First-principles data

Crystal & Space group & Method & Result \\
\hline
tetragonal Hg$_{4}$SiO$_{4}$ & I4$_{1}$/a & r²SCAN, averaged at 300 K & mean hole mass 1.44 mₑ \\
Cd2ScSbO6 & R3 & a calculation of effective masses (r²SCAN on HSE06's structure, without spin-orbit coupling) & mean hole mass 4.83 mₑ; density-of-states mass of the electrons 0.31 mₑ; electron mass in the lightest direction 0.32 mₑ; electron mass in the heaviest direction 0.32 mₑ; electrons' distance to the next band at their edge 2.94 eV; density-of-states mass of the holes 14.18 mₑ \\
rhombohedral MgSnN$_{2}$ (magnesium tin nitride) & R$\bar{3}$m & r²SCAN, averaged at 300 K & mean hole mass 1.129 mₑ \\
trigonal CrTeCl & P3m1 & r²SCAN+rVV10, averaged at 300 K & mean hole mass 0.75 mₑ \\
orthorhombic PbSnI$_{4}$ & Pmm2 & r²SCAN, averaged at 300 K & mean hole mass 0.61 mₑ \\
zinc gallate spinel & - & r²SCAN, averaged at 300 K & mean hole mass 2.07 mₑ \\
orthorhombic CuHgAlS$_{3}$ & Pmm2 & a calculation of effective masses (r²SCAN on HSE06's structure, without spin-orbit coupling) & mean hole mass 0.61 mₑ; density-of-states mass of the electrons 0.15 mₑ; electron mass in the lightest direction 0.11 mₑ; electron mass in the heaviest direction 0.22 mₑ; electrons' distance to the next band at their edge 1.60 eV; density-of-states mass of the holes 1.68 mₑ \\
RbAu & Cmcm & r²SCAN+rVV10, averaged at 300 K & mean hole mass 0.30 mₑ \\
orthorhombic GaTeI & Pnnm & r²SCAN+D4, averaged at 300 K & mean hole mass 0.87 mₑ \\
beta-zirconium nitride chloride & - & r²SCAN+rVV10, averaged at 300 K & mean hole mass 1.11 mₑ \\
orthorhombic ScSeBr & Cmcm & a calculation of effective masses (r²SCAN on HSE06+D3's structure, without spin-orbit coupling) & mean hole mass 0.57 mₑ; density-of-states mass of the electrons 2.75 mₑ; electron mass in the lightest direction 0.96 mₑ; electron mass in the heaviest direction 7.00 mₑ; electrons' distance to the next band at their edge 0.12 eV; density-of-states mass of the holes 1.19 mₑ \\
orthorhombic K$_{2}$PdPt$_{2}$Se$_{4}$ & Fmmm & r²SCAN+rVV10, averaged at 300 K & mean hole mass 0.67 mₑ \\
YAuO2 & P63/mmc & a calculation of effective masses (r²SCAN on HSE06's structure, without spin-orbit coupling) & mean hole mass 1.23 mₑ; density-of-states mass of the electrons 1.12 mₑ; electron mass in the lightest direction 0.39 mₑ; electron mass in the heaviest direction 0.87 mₑ; electrons' distance to the next band at their edge 0.64 eV; density-of-states mass of the holes 9.48 mₑ \\
defect chalcopyrite cadmium gallium telluride & - & r²SCAN+rVV10, averaged at 300 K & mean hole mass 0.58 mₑ \\
cubic lithium zinc antimonide & - & a calculation of effective masses (r²SCAN on HSE06's structure, without spin-orbit coupling) & mean hole mass 0.26 mₑ; density-of-states mass of the electrons 0.43 mₑ; electron mass in the lightest direction 0.22 mₑ; electron mass in the heaviest direction 0.22 mₑ; electrons' distance to the next band at their edge 1.53 eV; density-of-states mass of the holes 0.98 mₑ \\
brizziite (sodium antimonate) & - & a calculation of effective masses (r²SCAN on HSE06's structure, without spin-orbit coupling) & mean hole mass 9.57 mₑ; density-of-states mass of the electrons 0.42 mₑ; electron mass in the lightest direction 0.37 mₑ; electron mass in the heaviest direction 0.57 mₑ; electrons' distance to the next band at their edge 3.41 eV; density-of-states mass of the holes 20.65 mₑ \\
K3TlF4 & I4/mmm & r²SCAN, averaged at 300 K & mean hole mass 0.80 mₑ \\
cubic Cu$_{3}$TaTe$_{4}$ (copper tantalum telluride) & P$\bar{4}$3m & r²SCAN+rVV10, averaged at 300 K & mean hole mass 0.57 mₑ \\
orthorhombic Ag$_{2}$PdCl$_{4}$ (silver tetrachloropalladate) & Cmce & r²SCAN, averaged at 300 K & mean hole mass 1.189 mₑ \\
rhombohedral GaGe$_{2}$As & R3m & r²SCAN+D4, averaged at 300 K & mean hole mass 0.29 mₑ \\
rhombohedral Ca$_{3}$Sn$_{4}$Te$_{7}$ & R3 & r²SCAN+rVV10, averaged at 300 K & mean hole mass 0.31 mₑ \\
rhombohedral Mn$_{2}$SeS & R$\bar{3}$m & r²SCAN+rVV10, averaged at 300 K & mean hole mass 0.39 mₑ \\
monoclinic NiCr$_{2}$Se$_{2}$S$_{2}$ & C2/m & r²SCAN, averaged at 300 K & mean hole mass 0.87 mₑ \\
emplectite (BiCuS$_{2}$) & - & r²SCAN+D4, averaged at 300 K & mean hole mass 2.341 mₑ \\